* HfZn2Sn in P4/mmm: r2SCAN bulk modulus 106 GPa
* Ca5Mg6 in C2/m: r2SCAN mean Bader charge (Ca) 1.17 e, mean Bader charge (Mg) -0.97 e
* Sc2ZnGa3 in P3m1: r2SCAN plasma frequency 3.25 eV, rms Fermi velocity 4.04 ×10⁵ m/s, resistivity times mean free path 20.2 ×10⁻¹⁶ Ω m², lowest plasma frequency 1.72 eV, highest plasma frequency 3.79 eV, resistivity times mean free path along best axis 15.5 ×10⁻¹⁶ Ω m²
* Co2VS3 in P21/m: r2SCAN+rVV10 mean Bader charge (Co) 0.55 e, mean Bader charge (V) 1.39 e, mean Bader charge (S) -0.83 e